Calculated properties

harmonic transition-state theory on r2SCAN+rVV10//rev-vdW-DF2 gives the reaction Cu(dmap)* → Cu* + dmap* on Cu(111) (dmap: 1-dimethylamino-2-propoxide) (remark: the same calculation in rev-vdW-DF2 missed its lab check on barriers) a decadic logarithm of the forward rate coefficient in s⁻¹ at 200 °C of 6.6, a decadic logarithm of the forward rate coefficient in s⁻¹ at 300 °C of 7.7, a decadic logarithm of the forward rate coefficient in s⁻¹ at 400 °C of 8.5 and a log10 of the reverse rate constant in s⁻¹ at 300 °C, per site at unit coverages of 10.4.

harmonic transition-state theory on RPBE//rev-vdW-DF2 gives the reaction IrCl(CO)3* + AlI2* → Ir(CO)3* + AlClI2* on Al/Ir-terminated IrAl(110) (remark: only an estimate, as no saddle converged) a log10 of the forward rate constant in s⁻¹ at 200 °C, per site at unit coverages of 11.7, a log10 of the forward rate constant in s⁻¹ at 300 °C, per site at unit coverages of 11.9, a log10 of the forward rate constant in s⁻¹ at 400 °C, per site at unit coverages of 12.1 and a log10 of the reverse rate constant in s⁻¹ at 300 °C, per site at unit coverages of -2.1.

harmonic transition-state theory on r2SCAN+rVV10//rev-vdW-DF2 gives the reaction of adsorbed NH3 with adsorbed F to give adsorbed NH2 and adsorbed HF on Mo(110) pre-covered with 10.7 F atoms per nm² (A = 1.12 nm²) (remark: the same calculation in rev-vdW-DF2 missed its lab check on clean surfaces' barriers; the layer rearranges into a higher form than its reference, and a lower one may exist; the layer has a lower arrangement that the search missed) a log10 of the forward rate constant in s⁻¹ at 200 °C, per site at unit coverages of 1.5, a log10 of the forward rate constant in s⁻¹ at 300 °C, per site at unit coverages of 3.4 and a log10 of the forward rate constant in s⁻¹ at 400 °C, per site at unit coverages of 4.7.

harmonic transition-state theory on optB88-vdW//rev-vdW-DF2 gives the decomposition of HfNF* into HfF* and N* over Hf/N-terminated HfN(100) (remark: the same calculation in rev-vdW-DF2 missed its lab check on barriers; the saddle has no imaginary mode on a rigid slab; the program warned about an electronic state) a decadic logarithm of the forward rate coefficient in s⁻¹ at 200 °C of -20.1, a decadic logarithm of the forward rate coefficient in s⁻¹ at 300 °C of -14.3 and a decadic logarithm of the forward rate coefficient in s⁻¹ at 400 °C of -10.2.

harmonic transition-state theory on RPBE//rev-vdW-DF2 predicts that CCHCHC(a) → 2 CHC(a) over Ru(10-11) has a decadic logarithm of the forward rate coefficient in s⁻¹ at 200 °C of -1.7, a decadic logarithm of the forward rate coefficient in s⁻¹ at 300 °C of 1.0, a decadic logarithm of the forward rate coefficient in s⁻¹ at 400 °C of 2.9 and a log10 of the reverse rate constant in s⁻¹ at 300 °C, per site at unit coverages of 1.1.

harmonic transition-state theory on RPBE//rev-vdW-DF2 predicts that the dissociation of CH3C(C)CH* into CH2C(C)CH* and H* on N-terminated ε-TaN(10-11) has a decadic logarithm of the forward rate coefficient in s⁻¹ at 200 °C of -2.2, a decadic logarithm of the forward rate coefficient in s⁻¹ at 300 °C of 0.3, a decadic logarithm of the forward rate coefficient in s⁻¹ at 400 °C of 2.0 and a log10 of the reverse rate constant in s⁻¹ at 300 °C, per site at unit coverages of 2.6.

harmonic transition-state theory on rev-vdW-DF2 gives the reaction CH3OH* → CH3O* + H* on Rh(111) precovered with 6.0 CO per nm² (1.01 nm² cell) (remark: this method missed its lab check on clean surfaces' barriers) a decadic logarithm of the forward rate coefficient in s⁻¹ at 200 °C of 2.9, a decadic logarithm of the forward rate coefficient in s⁻¹ at 300 °C of 4.8, a decadic logarithm of the forward rate coefficient in s⁻¹ at 400 °C of 6.1 and a log10 of the reverse rate constant in s⁻¹ at 300 °C, per site at unit coverages of 4.0.

harmonic transition-state theory on RPBE//rev-vdW-DF2 predicts that the elementary step SiBr3CH3* + * → SiBr3* + CH3* on tetragonal MoSi2(112) with Si termination (remark: the reactant is unbound in this method, so this means little) has a decadic logarithm of the forward rate coefficient in s⁻¹ at 200 °C of -4.2, a decadic logarithm of the forward rate coefficient in s⁻¹ at 300 °C of -1.1 and a decadic logarithm of the forward rate coefficient in s⁻¹ at 400 °C of 1.1.